Calculated properties

At the r²SCAN+rVV10 level, the reaction C-H* + RuO4 → C-(RuO4·H)* at a full inhibitor layer of octylphosphonic acid (bound by OctPO3H2 + OH* → PC8H18O3* + H2O; 0.7 per nm²) on methylated a-SiO2 (SiOCH model) with 2.8 Si-CH3 and 1.4 OH per nm² (supercell area of 1.45 nm²) (remark: not checked against measurements; an unconfirmed saddle; one patch of a glass that a learned potential made; the slab may have a lower form) shows a transition-state energy (relative to the separated reactants) of 0.73 eV, an activation barrier (from the adsorbed state) of 1.24 eV and a shift of the transition-state energy by the inhibitor (inhibited less uninhibited surface, each at its best site) of -0.05 eV.